Computed values

| Formula | Method | Remark | Thermodynamic energy threshold E_thr at 0 K [eV] |
|---|---|---|---|
| loss of I⁻ from ReI5 on gas-phase electron attachment to leave neutral ReI4 | r²SCAN-D4//ωB97X-D3(BJ) | not checked against measurements | -1.46 |